[hybrid DFT (HSE06)] zinc-blende carborundum, Zn on the C site (Zn_C) (remark: a charge may not be stable): charge-state transition level (0/-) referenced to the VBM = 2.21 eV, charge-state transition level (0/-) under the CBM = 0.02 eV
[HSE06 on r2SCAN+rVV10 geometries] free-standing (110) slab of tetragonal (P42/nmc) ZrO2 with 8 cation layers, indexed on a 3.6 × 3.6 × 5.2 Å cell, in-plane lattice relaxed, with areas as cut, bare (remark: not checked against measurements): surface energy γ (mean of both faces) = 1.6 J/m2, energy difference E − Em (m: bulk monoclinic P21/c phase) = 418.1 meV per cation, total energy of the corresponding bulk phase relative to the bulk m-phase (P21/c) = 95.3 meV per cation, abs. face-to-face vacuum-level offset = 0.01 eV
[r2SCAN + T-matrix and Boltzmann transport] cubic indium monoarsenide (F-43m), P on the As site (P_As), neutral, 1e20 defects/cm³ (remark: this method missed its lab check; the host's gap nearly or wholly closes in this functional): thermal conductivity (lattice part, 200 K) = 34.9 W m⁻¹ K⁻¹, thermal conductivity (lattice part, 400 K) = 15.6 W m⁻¹ K⁻¹, thermal conductivity (lattice part, 600 K) = 9.46 W m⁻¹ K⁻¹
[ωB97M-V/C-PCM//B3LYP-D4] Si–N bond scission in aqueous Si(NH2)3-NHSi(CH3)3, a molecular model of SiCN, by H2O with the aid of H3PO4, 3 further explicit waters, etchant at 1 mol/L, a second alternative to the lowest path found, associative path (remark: this method missed its lab check; ωB97M-V's Si-N barriers are far below those from measured etch rates): effective activation Gibbs energy at 25 °C (maximum rise above the lowest preceding minimum, reactants included) = 86.9 kJ/mol
[r2SCAN+rVV10] clean molybdenum (110) surface, reaction MoOCl4 → MoOCl3* + Cl* at a full inhibitor layer of butanal (bound by butanal → C4H7O* + ½ H2; 5.9 per nm²), 1.54 nm² cell (remark: not checked against measurements; an unconfirmed saddle; the adsorbed precursor is ionized, so this holds only at about one per cell; the inhibitors move aside, over an unknown barrier): activation energy Ea referenced to the adsorbed state = 1.94 eV
[r2SCAN+rVV10] MeSO3H adsorbed on W(110), with half a layer of O in threefold hollows (2×1), coverage 0.88 per nm², intact (remark: at best metastable, as a reacted form is lower in r2SCAN+rVV10): shortest interfacial O-W bond, adsorbate O to substrate W = 2.22 Å, shortest H···acceptor distance in an O-H···O hydrogen bond from the adsorbate = 1.51 Å, largest Δr(S–O) upon adsorption = -0.065 Å, largest Δr(O–H) upon adsorption = 0.061 Å, largest Δr(S–C) upon adsorption = -0.010 Å
[rev-vdW-DF2] transition state for diffusion of B into the Ru/Si-terminated CsCl-type RuSi(110) surface, 1.4 B atoms/nm², between its most stable site up to 2.15 Å deep and that 2.15 to 4.3 Å deep: lower of the two B vibrational frequencies perpendicular to the path (host atoms fixed) = 623 cm-1, frozen-host vibration frequency of the boron atom for the harder of its two modes transverse to the path = 901 cm-1
[HSE06//r2SCAN+rVV10] hydroxylated m-HfO2(-111) (2.3 terminal and 2.3 bridging OH nm⁻²) after exchange of 0.8 OH nm⁻² for Br, reaction OH(surface) + 1/2 Br2(g) → Br(surface) + 1/2 O2(g) + 1/2 H2(g), 1.31 nm² cell (remark: not checked against measurements): average reaction energy from zero to this coverage = 1.56 eV
[r2SCAN+rVV10] Si27C18O45H54 model of porous organosilicate glass (SiCOH) with two methyls for every three silicon atoms, one H2O molecule, at one cell's lowest site, centred 2.34 Å from the nearest atom of the undisturbed glass, closest contact H to O 1.99 Å (remark: not checked against measurements; the glass is a bond-switching model): E(host + dissolved gas) − E(host) − E(free gas) = -0.50 eV, change in zero-point energy on dissolution = 0.09 eV
[DD-PBE0 on HSE06 geometries] zinc-blende GeSi, C on the Si site complexed with a H interstitial defect (C_Si–H_i), an ordered alloy, charge 0, spin 1/2, about C3v symmetry, nucleus: Si with 4 Ge at 2.39 to 2.40 Å, 5.81 Å from the atom with the most spin, mean of 3 alike: local spin population from Voronoi analysis = 0.026 electrons
[a collision-limit estimate on r2SCAN-D4//PBE0-D3(BJ)] gas-phase reaction GeH2(thf) → GeH2 + THF, thf: tetrahydrofuran (remark: not checked against measurements): log10 of an upper bound on the high-pressure rate constant in s⁻¹ at 200 °C = 7.7, log10 of an upper bound on the high-pressure rate constant in s⁻¹ at 300 °C = 9.3, log10 of an upper bound on the high-pressure rate constant in s⁻¹ at 400 °C = 10.4
[HISS] interstitial H near the interface of amorphous SiO2 on amorphous InGaZnO4, 0.9 Å into the amorphous InGaZnO4 from interface 1, bonded to 1 O at charge +1, bonded to 2 Ga at charge -1 (remark: one site in one model; shallow levels aren't counted): stable charge state q for any EF in the a-InGaZnO4 gap = 1 e
[hybrid DFT (HSE06)] zinc-blende gallium monoarsenide, Cl on the As site (Cl_As), charge +1, spin 1/2, about C3v symmetry (remark: this charge is never the stable one): total spin population on the As atoms = 0.29 electrons, total spin population on the Cl atoms = 0.08 electrons, total spin population on the Ga atoms = 0.63 electrons
[scalar-relativistic r2SCAN] isolated neutral Li–Ag diatomic system, lowest electronic state found, classical scattering by the repulsive part of the potential, by centre-of-mass energy (remark: not checked against measurements): diffusion cross-section Q⁽¹⁾ at E = 100 eV = 2.02 Å², diffusion cross-section Q⁽¹⁾ at E = 300 eV = 1.05 Å², diffusion cross-section Q⁽¹⁾ at E = 1000 eV = 0.456 Å², diffusion cross-section Q⁽¹⁾ at E = 3000 eV = 0.182 Å²
[DFT (r2SCAN)] amorphous In-Ga-Zn-O (In:Ga:Zn = 1:1:4), In atom (bonded to 5 O; to 6 O without the defect; 3.58 Å from the defect) at an O vacancy holding one H (charge +1; as H on metal; the missing O was bonded to 4 Zn; nearest metals Zn at 2.0 Å, Zn at 2.0 Å, Zn at 2.0 Å, Zn at 3.0 Å and Zn at 3.4 Å) (remark: such values missed their lab check, which had only other elements; a learned potential made the glass): C_Q(¹¹⁵In) = -187 MHz, quadrupole asymmetry parameter η = 0.71
[RPBE ΔSCF on r2SCAN+rVV10 geometries] adsorbate-free Al(111), surface Al atom (bonded to H and 6 Al; 0.4 Å above the adsorbate-free surface's top heavy atom) beside reacted HCl (split into Cl (on Al) and H (on Al)), coverage 0.91 per nm² (remark: its lab check passed, but had no case like this; other products may be lower): Al 2p3/2 BE (vs. EF, one-point calibration to experiment) = 72.46 eV, ΔBE(Al 2p3/2) vs. the substrate peak = -0.19 eV
[LC-ωPBE-D3(BJ)/SMD//B3LYP-D4 with no outer waters] [Ru(H2O)6]^3+ + C5H5N <=> [Ru(C5H5N)(H2O)5]^3+ + H2O (aqueous), ligand, in any protonation state: pyridine (remark: the same calculation in ωB97M-V/SMD missed its lab check; the method's mean absolute error on like measurements is 8.8 log units): log10 of the association constant at 25 °C = 10.7
[PBEsol on rescaled r2SCAN geometries] cubic copper (Cu) (Fm-3m), brittle cleavage on a (111) plane containing an interstitial boron layer, 4.52 B per nm² or 1 per 4 primitive cells of the plane, neutral cell, cut between atomic planes 2.06 Å apart (remark: not checked against measurements): change in relaxed cleavage energy per boron atom (energy of segregation from the crystal to the cleaved surface, negative means embrittlement) = -0.24 eV, relative change in relaxed work of separation with respect to the pure crystal = -5.4 %, relaxed W_sep (total for the two surfaces) = 3.11 J/m2
[DFT-PBEsol] P42/nmc-phase Hf0.5Zr0.5O2 whose cation sites are 12.5% La and whose O sites are 3.12% vacant, the vacancies compensating the dopant, clamped to the polar phase's (111) plane at 0% biaxial strain, in its own lowest orientation, one quasi-random Hf14Zr14La4O62 cell (remark: not checked against measurements; the tetragonal cell is distorted, and is tetragonal only on average): shortest pseudocubic lattice parameter = 5.159 Å, intermediate-length cell edge in the pseudocubic setting = 5.160 Å, longest pseudocubic lattice parameter = 5.172 Å
[HSE06 on r2SCAN geometries] amorphous InGaZnO4 of low density (5.24 g/cm³), In atom (neighbours O at 2.06, 2.12, 2.12, 2.13 and 2.21 Å; H at 2.14 Å; nearest metal Zn at 3.03 Å; 2.14 Å from the defect) at an O vacancy holding two H (charge +1; as two H on metals; the missing O was bonded to 2 In and 2 Zn; nearest metals In at 2.0 Å, In at 2.2 Å, Zn at 2.2 Å, Zn at 2.3 Å and Ga at 3.4 Å) (remark: a learned potential made the glass; this method's Ga and In couplings were 30 to 70% too small in two measured radicals; the isotropic part lacks core polarization; this form is never the stable one in HSE06): ¹¹⁵In hyperfine tensor average (Axx + Ayy + Azz)/3 = -39.9 MHz, principal ¹¹⁵In hyperfine coupling constant of least magnitude = -38.4 MHz, ¹¹⁵In hyperfine interaction along the principal axis of second-strongest coupling = -40.3 MHz, largest-magnitude eigenvalue of the In-115 hyperfine matrix = -40.8 MHz
[a collision-limit estimate on CCSD(T)//PBE0-D3(BJ)] gas-phase reaction Al(nPr)3 → Al(nPr)2 + nPr (remark: not checked against measurements): log10 of an upper bound on the high-pressure rate constant in s⁻¹ at 200 °C = -15.0, log10 of an upper bound on the high-pressure rate constant in s⁻¹ at 300 °C = -8.7, log10 of an upper bound on the high-pressure rate constant in s⁻¹ at 400 °C = -4.2
[PBE0-D3(BJ)] gaseous [BMe2(OiPr)]2: dipole moment = 0.31 D, HOMO energy level = -7.97 eV, calculated HOMO-LUMO energy gap = 7.73 eV, zero-point vibrational energy (ZPVE) = 930.3 kJ/mol, S°(298 K) = 624 J/(mol K), harmonic vibrational frequency of the most intense IR band = 1394 cm-1
[CCSD(T)//ωB97X-D3(BJ)] gas-phase electron-impact dissociative ionization e + SnCl(NH2)3 → SnCl(NH2)2⁺ + NH2 + 2e (remark: not checked against measurements): Eth (thermochemical, 0 K) = 10.44 eV
[ωB97M-V/SMD//B3LYP-D4 with 12 explicit outer waters] formation of [ReO3(HO2)(H2O2)(H2O)] from [ReO2(O2)(OH)(H2O)] and H2O2 in aqueous solution, ligand, in any protonation state: peroxide (remark: not checked against measurements, and ωB97M-V/SMD's mean absolute error on binding constants is 1.8 log units; a species may have a lower form; a species often fell apart among outer waters): log K value for the reaction at 25 °C = 1.6, standard-state reaction Gibbs free energy (25 °C) = -9.1 kJ/mol
[LDA on r2SCAN geometries] hexagonal titanium (Ti) (P63/mmc), (0001) intrinsic stacking fault with ...ABABCBCB... stacking, under 3% compressive strain along the plane's normal, counting the work against that constant stress (remark: not checked against measurements): planar fault energy = 213 mJ/m²
[ωB97M-V//ωB97X-D3(BJ)] gaseous MoCl(CO)2, name: dicarbonylchloromolybdenum (remark: a ground state's spin is unsure): spin multiplicity of the lowest electronic state = 4
[r2SCAN-D4//PBE0-D3(BJ)] gas-phase reaction GaMe2(OiPr) + HF → GaMe2F + iPrOH (remark: not checked against measurements): ΔH_rxn at 298 K = -39.0 kJ/mol
[transition-state theory on optB88-vdW//r2SCAN+rVV10] AlN(0001) surface (3/4 ML NH2 + 1/4 ML NH3 atop Al) bearing N-MoOCl3* formed from N-H* and MoOCl4 with release of HCl, reaction MoOCl3* + H2 → MoHCl3(OH)*, 1.00 nm² cell, gas at 10 Pa (remark: not checked against measurements; the polar slab has an unscreened field; the precursor's own reaction is doubtful; the product can fall back, so it assumes a further step that takes 1 s; the reference surface relaxed to a lower form; with estimated vibrations): log10 of the site-normalised net rate (s⁻¹) at 150 °C, parallel reactions not considered = -21.3, log10 of the site-normalised net rate (s⁻¹) at 250 °C, parallel reactions not considered = -19.0, log10 of the site-normalised net rate (s⁻¹) at 350 °C, parallel reactions not considered = -17.8, log10 of the site-normalised net rate (s⁻¹) at 450 °C, parallel reactions not considered = -17.0
[LAK on r2SCAN geometries] amorphous In-Ga-Zn oxide (In:Ga:Zn = 1:2:1), hydroxyl's H at interstitial H (charge +1) (remark: such values missed their lab check, which had only other elements; a learned potential made the glass; some sites include a lasting rearrangement of the glass): absolute ²H quadrupole coupling constant C_Q, averaged over 15 sites = 0.254 MHz, minimum magnitude of the ²H quadrupolar coupling constant C_Q over 15 sites = 0.180 MHz, largest absolute ²H quadrupole coupling constant C_Q among 15 sites = 0.311 MHz, standard deviation (1σ) of the magnitude of the ²H quadrupolar coupling constant C_Q over 15 sites = 0.038 MHz
[DFT (r2SCAN)] amorphous-phase Ga2O3, O atom (bonded to 3 Ga at 1.84 to 2.15 Å), defect-free, quenched sample 4 (remark: such values missed their lab check; a learned potential made the glass): ¹⁷O quadrupole coupling constant (C_Q) = 4.22 MHz, quadrupole asymmetry parameter η = 0.73
[PBEsol + Landauer transport] fcc Rh(111) / 7 atomic planes of Ta-terminated WC-type TaN(0001) / fcc Rh(111) junction, listed from the bottom up, matched at 16:13:16 surface cells, strained by up to 1%, each crystal's close-packed rows turned from the last one's by 14° then 14°, the two leads twinned (remark: the same calculation in r2SCAN missed its lab check on sharp joins of pure metals; an idealized interface; tunneling, so only an order of magnitude): specific resistance = 45.1 fΩ m², ⟨R⟩, average electron reflection probability = 99.0 %, area-normalized Landauer conductance = 0.02194 ×10¹⁵ S/m²
[PBEsol ΔSCF on r2SCAN+rVV10 geometries] α-cristobalite SiO2 (101) with a trimethylsiloxy grafting density of 2.4 nm⁻² and a surface OH density of 2.4 nm⁻², surface Si atom (bonded to O and 2 C, and to O of the adsorbate; 1.3 Å below the adsorbate-free surface's top heavy atom) beside reacted hexafluoroacetylacetone (enol) (turned into C6H5F6O2 (with CH3 from the slab, on Si)), coverage 0.61 per nm² (remark: its lab check passed, but had no case like this; one of several forms of this termination; other products may be lower): silicon 2p3/2 ionisation energy referred to the adsorbate-free surface's vacuum level after calibration against a single measured line = 106.47 eV, ΔBE(Si 2p3/2) vs. the substrate peak = -1.11 eV